Computed values

We ran PBEsol on Cd substituting for Ag (site 4 of 4) in Ag6AlSn (space group Pmm2) (1 in 24) (remark: doubtful: it includes the strain energy of another functional's geometry) and found that its energy of substitution is 0.0 eV.
When rubidium-site sodium in rock-salt RbH (1 out of 27) is calculated with r2SCAN (remark: doubtful), the energy of substitution is 0.4 eV.
When yttrium-site hafnium in YLuO3 (yttrium lutetium oxide) (space group #156) (1 out of 6) is calculated with PET-OMat-S+D3(BJ) (machine-learned potential), the energy of substitution is 1.1 eV.
When titanium-site indium in 1T-TiSe2 (1 out of 9) is calculated with PBE+D3(BJ), the energy of substitution is 3.1 eV.
When selenium-site phosphorus in Mg3S2Se (space group #164) (1 out of 4) is calculated with RPBE (remark: doubtful: it includes the strain energy of another functional's geometry), the energy of substitution is 2.1 eV.
We ran SevenNet-0 (machine-learned potential) on silicon-site indium (site 2 of 3) in GeSi3O8 (space group #47) (1 out of 12) and found that its energy of substitution is 5.8 eV.
When aluminum-site tin (next to 4 N) in Ga4Al2N5P (space group #156) (1 out of 8) is calculated with r2SCAN+rVV10, the energy of substitution is 4.7 eV.
When cadmium-site indium in CdTe (cadmium telluride) (1 out of 16) is calculated with LDA (remark: doubtful: it includes the strain energy of another functional's geometry), the energy of substitution is 0.9 eV.